Computed values

At the r2SCAN+rVV10 with HSE06 band edges level, the CrSb(10-10)/Na2S5(110) interface (remark: this method failed a lab check: a barrier's change between two metals on one substrate) shows a φ_Bn of 1.43 eV and a φ_Bp of 1.35 eV.